Formula & Space group & Case & Functional & Result \\
\hline
GeSiS$_3$ (100) & P2$_1$/c & - & r2SCAN+rVV10 & γ$_{surf}$ 0.14 J/m2 \\
MgAl$_3$Si$_5$ & P$\bar{4}$3m & - & DFT-r2SCAN & net magnetic moment μ 0.00 μB/atom \\
Hg3O2 & Cc & - & r2SCAN+D4 & heat of formation -0.33 eV per atom \\
InZnCdOF5 & Cmmm & - & r2SCAN+rVV10 & net magnetic moment μ 0.00 μB/atom \\
AgI-IV & - & - & DD-RSH-CAM with spin-orbit coupling & calculated E$_g$^dir − E$_g$ (DD-RSH-CAM) 0.00 eV \\
β-GaSe & P63/mmc & - & HSE06+D3 & net magnetic moment μ 0.00 μB/atom \\
ZnInNS & Pmn2$_1$ & temperature: 300, grain: 20 & r2SCAN+rVV10 & c-axis lattice thermal conductivity at 300 K from the Boltzmann transport equation with r2SCAN 26.97 W/m·K \\
CaSe$_2$ & Pa$\bar{3}$ & - & DFT-r2SCAN & net magnetic moment μ 0.00 μB/atom \\